{"compound": "δ′-Ti2N", "space_group": "I41/amd", "method": "DFT-PBEsol", "net magnetization [μB per atom]": 0.00}
{"compound": "TiRh₂Ga₂", "space_group": "P3̄m1", "method": "DFT-r2SCAN", "ΔHf [eV per atom]": -0.67}
{"compound": "Sr2CrWO6", "space_group": "I4/m", "method": "DFT-r2SCAN", "maximum local magnetic moment [μB]": 2.15, "saturation magnetization [T]": 0.19, "absolute spin polarisation at the Fermi level [%]": 100, "energy advantage of parallel spin alignment over the best alternative arrangement [meV per magnetic atom]": 207}
{"compound": "Sc₆Zr₂C₇", "space_group": "Fm3̄m", "method": "DFT-r2SCAN", "B0 [GPa]": 155}
{"compound": "In3TaSe4", "space_group": "I-43m", "method": "DFT-HSE06", "calculated E_gap [eV]": 2.19}
{"compound": "Be₄ZrN₄", "space_group": "P2/c", "method": "HSE06 with spin-orbit coupling where it matters, averaged at 300 K, over all directions", "direction-averaged hole mass from HSE06 [m0]": 1.23}
{"compound": "Zr₂₀Cd₇Ga₅N₁₂", "space_group": "P3m1", "method": "DFT-r2SCAN", "net magnetization [μB per atom]": 0.00}
{"compound": "Ag4Al5PS8", "space_group": "I-4m2", "system": "no spin", "method": "r2SCAN+rVV10", "volume per atom [Å³/atom]": 20.9}
{"compound": "LaBiAl₂O₆(001)", "space_group": "Cmc2₁", "method": "DFT-r2SCAN", "remark": "perhaps lowered by a distortion", "surface energy γ [J/m^2]": 1.33}
{"compound": "LiPr₂TaO₆", "space_group": "P2₁/c", "method": "DFT-r2SCAN", "ΔHf [eV per atom]": -3.33}
{"compound": "Bi₄Fe₈O₁₉", "space_group": "P2/m", "method": "r2SCAN+U", "calculated minimum direct band gap [eV]": 0.39}
{"compound": "palmierite-type Ba3Nb2O8", "space_group": "R-3m", "system": "(01-12) surface", "method": "DFT-PBEsol", "surface energy γ [J/m^2]": 0.59}